We ran SevenNet-l3i5 (machine-learned potential) on monoclinic TiSiO₄ (P2) (uniaxial strain ε = +3% along [001]) and found that its cell volume per atom is 17 Å³/atom.